Calculated properties

Y2Rh3Cu [R-3m] by r²SCAN → density of electronic states g(E) within roughly 0.4 eV on either side of the Fermi level 0.690 states/eV per atom